First-principles data

Task: estimate the DFT (r2SCAN) result for NbO2F in Ima2.
Answer: mean Bader charge (Nb) 2.96 e, mean Bader charge (O) -1.10 e and mean Bader charge (F) -0.75 e

Q: What does DFT (r2SCAN) give for Sc6AuSb2 in P-62m?
A: The states at the Fermi level is 0.63 per eV per atom.

Q: What does hybrid DFT (HSE06) give for triclinic C4H10CaN2O5 in P-1?
A: The calculated least direct gap is 6.38 eV and the calculated band gap with spin-orbit coupling is 6.30 eV.

Q: What does r²SCAN+rVV10 give for monoclinic Ba2SnGeN in P21/m?
A: The wavelength (dip in reflectance) is 410 nm and the reflectance (dip in reflectance) is 30 %.